DFT results

- P4mm PbTiO₃(001) slab between two SrO-terminated SrRuO₃(001) electrodes held at the same potential, 17 cation planes thick, ending in TiO2, at -3% biaxial strain, cubic perovskite SrRuO3 strained to fit the film, abrupt single-domain model: r2SCAN+rVV10 (remark: not checked against measurements; sensitive to spin; carriers spilled into the film in r2SCAN+rVV10, so barriers and fields reflect a pinned band edge, not the interface) out-of-plane electric field in the film (negative if it opposes the polarization) -8.1 MV/cm
- a shorted capacitor of wurtzite AlN (0001) between Mo(110) electrodes, 10 cation planes thick, bcc Mo strained to fit the film, abrupt single-domain model: PBEsol on r2SCAN+rVV10 geometries (remark: not checked against measurements) out-of-plane electric field in the film (negative if it opposes the polarization) 2.7 MV/cm
- shorted MIM capacitor with a monoclinic (P21/c) HfO₂(001) dielectric and Mo(110) electrodes, 8 cation planes thick, clamped to the polar phase's lattice, twofold axis a along the polar phase's long axis, bcc Mo strained to fit the film, abrupt single-domain model: PBEsol on r2SCAN+rVV10 geometries (remark: not checked against measurements) out-of-plane electric field in the film (magnitude) 0.0 MV/cm
- a shorted capacitor of wurtzite Al0.67Sc0.33N (0001) between Pt(111) electrodes, 8 cation planes thick, ordered alloy with zigzag chains of the rarer cation, at +2% biaxial strain, fcc Pt strained to fit the film, abrupt single-domain model: PBEsol on r2SCAN+rVV10 geometries (remark: not checked against measurements) out-of-plane electric field in the film (negative if it opposes the polarization) 0.6 MV/cm
- Ru(0001)/w-Al₀.₆₇Sc₀.₃₃N(0001)/Ru(0001) junction in short circuit, 6 cation planes thick, ordered alloy with zigzag chains of the rarer cation, hcp Ru strained to fit the film, abrupt single-domain model: RPBE on r2SCAN+rVV10 geometries (remark: not checked against measurements; the film is so thin that its interfaces distort its middle) out-of-plane electric field in the film (negative if it opposes the polarization) 3.9 MV/cm
- (001)-oriented polar orthorhombic Hf₀.₅Zr₀.₅O₂ (space group Pca2_1) between short-circuited (110)-oriented tungsten electrodes, 8 cation planes thick, ordered alloy, bcc W strained to fit the film, abrupt single-domain model, polarization counted from cubic fluorite, with 1/6 O removed for each outermost cation at its top interface, polarized away from the top interface: r2SCAN+rVV10 (remark: not checked against measurements) out-of-plane electric field in the film (negative if it opposes the polarization) 1.9 MV/cm
- short-circuited CoSi₂(111)/ZnO(0001)/CoSi₂(111) capacitor with a wurtzite film and Si-terminated electrodes, 8 cation planes thick, fluorite-type CoSi2 strained to fit the film, abrupt single-domain model: RPBE on r2SCAN+rVV10 geometries (remark: not checked against measurements; an electrode reconstructed; carriers spilled into the film in r2SCAN+rVV10, so barriers and fields reflect a pinned band edge, not the interface) out-of-plane electric field in the film (negative if it opposes the polarization) 4.7 MV/cm
- metal–ferroelectric–metal stack (P4mm KNbO₃ (001) film, TiC (001) electrodes, short-circuited), 16 cation planes thick, ending in NbO2 below and KO above, rock-salt TiC strained to fit the film, abrupt single-domain model, polarized away from the top interface: r2SCAN+rVV10 (remark: not checked against measurements; the electrode is strained by up to 8.1%; sensitive to the k-mesh; carriers spilled into the film in r2SCAN+rVV10, so barriers and fields reflect a pinned band edge, not the interface) out-of-plane electric field in the film (negative if it opposes the polarization) -2.3 MV/cm
- short-circuited NbN(111)/AlN(0001)/NbN(111) capacitor with a wurtzite film and N-terminated electrodes, 8 cation planes thick, rock-salt NbN strained to fit the film, abrupt single-domain model: PBEsol in Quantum ESPRESSO on r2SCAN+rVV10 geometries (remark: not checked against measurements; an electrode reconstructed) out-of-plane electric field in the film (negative if it opposes the polarization) -4.8 MV/cm
- a shorted capacitor of tetragonal (P4mm) BaTiO3 (001) between Pt(001) electrodes, 16 cation planes thick, ending in TiO2 below and BaO above, fcc Pt strained to fit the film, abrupt single-domain model, polarized toward the top interface: LDA on r2SCAN+rVV10 geometries (remark: not checked against measurements) out-of-plane electric field in the film (negative if it opposes the polarization) 1.5 MV/cm
- a shorted capacitor of wurtzite AlN (0001) between Zr-ended ZrB2(0001) electrodes, 8 cation planes thick, AlB2-type ZrB2 strained to fit the film, abrupt single-domain model: TASK on r2SCAN+rVV10 geometries (remark: not checked against measurements) out-of-plane electric field in the film (negative if it opposes the polarization) 13.0 MV/cm
- w-Al₀.₆₇Sc₀.₃₃N(0001) capacitor with SrO-terminated SrMoO₃(001) electrodes under short-circuit boundary conditions, 8 cation planes thick, ordered alloy with zigzag chains of the rarer cation, cubic perovskite SrMoO3 strained to fit the film, abrupt single-domain model: RPBE on r2SCAN+rVV10 geometries (remark: not checked against measurements; an electrode reconstructed; sensitive to spin; carriers spilled into the film in r2SCAN+rVV10, so barriers and fields reflect a pinned band edge, not the interface) out-of-plane electric field in the film (negative if it opposes the polarization) -14.7 MV/cm
- shorted PbTiO₃-based FeCAP (P4mm phase, (001) orientation) with Ag(001) electrodes, 17 cation planes thick, ending in TiO2, fcc Ag strained to fit the film, abrupt single-domain model: TASK on r2SCAN+rVV10 geometries (remark: not checked against measurements; the electrode is strained by up to 5.0%; carriers spilled into the film in r2SCAN+rVV10, so barriers and fields reflect a pinned band edge, not the interface) out-of-plane electric field in the film (negative if it opposes the polarization) -4.1 MV/cm
- a shorted capacitor of tetragonal (P4mm) BaTiO3 (001) between Ni-ended NiAl(001) electrodes, 17 cation planes thick, ending in TiO2, CsCl-type NiAl strained to fit the film, abrupt single-domain model: LDA on r2SCAN+rVV10 geometries (remark: not checked against measurements; carriers spilled into the film in r2SCAN+rVV10, so barriers and fields reflect a pinned band edge, not the interface) out-of-plane electric field in the film (negative if it opposes the polarization) -0.9 MV/cm
- t-PbTiO₃(001) (space group P4mm) between Co-terminated CoAl(001) electrodes in short circuit, 17 cation planes thick, ending in TiO2, CsCl-type CoAl strained to fit the film, abrupt single-domain model: LDA on r2SCAN+rVV10 geometries (remark: not checked against measurements; carriers spilled into the film in r2SCAN+rVV10, so barriers and fields reflect a pinned band edge, not the interface) out-of-plane electric field in the film (negative if it opposes the polarization) -2.9 MV/cm
- (001)-oriented polar orthorhombic Hf₀.₅Zr₀.₅O₂ (space group Pca2_1) between short-circuited (111)-oriented rhodium electrodes, 8 cation planes thick, ordered alloy, fcc Rh strained to fit the film, abrupt single-domain model, polarization counted from cubic fluorite: RPBE on r2SCAN+rVV10 geometries (remark: not checked against measurements; the electrode is strained by up to 5.4%) out-of-plane electric field in the film (negative if it opposes the polarization) 1.4 MV/cm
- short-circuited CoSi₂(111)/AlN(0001)/CoSi₂(111) capacitor with a wurtzite film and Si-terminated electrodes, 8 cation planes thick, fluorite-type CoSi2 strained to fit the film, abrupt single-domain model: PBEsol on r2SCAN+rVV10 geometries (remark: not checked against measurements; an electrode reconstructed) out-of-plane electric field in the film (negative if it opposes the polarization) 2.5 MV/cm
- metal–ferroelectric–metal stack (P4mm BaTiO₃ (001) film, TiN (001) electrodes, short-circuited), 16 cation planes thick, ending in TiO2 below and BaO above, rock-salt TiN strained to fit the film, abrupt single-domain model, polarized toward the top interface: LDA on r2SCAN+rVV10 geometries (remark: not checked against measurements; the electrode is strained by up to 6.1%; carriers spilled into the film in r2SCAN+rVV10, so barriers and fields reflect a pinned band edge, not the interface) out-of-plane electric field in the film (negative if it opposes the polarization) -0.6 MV/cm
- short-circuited ZrB₂(0001)/Al₀.₇₅Sc₀.₂₅N(0001)/ZrB₂(0001) capacitor with a wurtzite film and B-terminated electrodes, 8 cation planes thick, ordered alloy with zigzag chains of the rarer cation, AlB2-type ZrB2 strained to fit the film, abrupt single-domain model: PBEsol on r2SCAN+rVV10 geometries (remark: not checked against measurements) out-of-plane electric field in the film (negative if it opposes the polarization) 6.3 MV/cm
- short-circuited VN(111)/AlN(0001)/VN(111) capacitor with a wurtzite film and V-terminated electrodes, 8 cation planes thick, rock-salt VN strained to fit the film, abrupt single-domain model: r2SCAN+rVV10 (remark: not checked against measurements; the electrode is strained by up to 5.6%; an electrode reconstructed) out-of-plane electric field in the film (negative if it opposes the polarization) 7.8 MV/cm
- short-circuited IrAl(001)/Al₀.₆₇Sc₀.₃₃N(0001)/IrAl(001) capacitor with a wurtzite film and Ir-terminated electrodes, 8 cation planes thick, ordered alloy with zigzag chains of the rarer cation, CsCl-type IrAl strained to fit the film, abrupt single-domain model: TASK on r2SCAN+rVV10 geometries (remark: not checked against measurements; the electrode is strained by up to 5.7%) out-of-plane electric field in the film (negative if it opposes the polarization) -2.9 MV/cm
- short-circuited TiB₂(0001)/GaN(0001)/TiB₂(0001) capacitor with a wurtzite film and Ti-terminated electrodes, 8 cation planes thick, AlB2-type TiB2 strained to fit the film, abrupt single-domain model: PBEsol on r2SCAN+rVV10 geometries (remark: not checked against measurements; the electrode is strained by up to 5.2%; carriers spilled into the film in r2SCAN+rVV10, so barriers and fields reflect a pinned band edge, not the interface) out-of-plane electric field in the film (negative if it opposes the polarization) 4.7 MV/cm
- shorted PbTiO₃-based FeCAP (P4mm phase, (001) orientation) with Pt(001) electrodes, 17 cation planes thick, ending in PbO, fcc Pt strained to fit the film, abrupt single-domain model, with La in place of all the outermost cations at its top interface, polarized away from the top interface: TASK on r2SCAN+rVV10 geometries (remark: not checked against measurements; a band edge is near the Fermi level in r2SCAN+rVV10, so carriers may spill into the film) out-of-plane electric field in the film (negative if it opposes the polarization) -2.9 MV/cm
- (001)-oriented polar orthorhombic Hf₀.₅Zr₀.₅O₂ (space group Pca2_1) between short-circuited (110)-oriented molybdenum electrodes, 8 cation planes thick, ordered alloy, bcc Mo strained to fit the film, abrupt single-domain model, polarization counted from cubic fluorite, with Al in place of all the outermost cations and 1/2 O removed for each outermost cation at its top interface, polarized away from the top interface: LDA on r2SCAN+rVV10 geometries (remark: not checked against measurements) out-of-plane electric field in the film (negative if it opposes the polarization) -6.7 MV/cm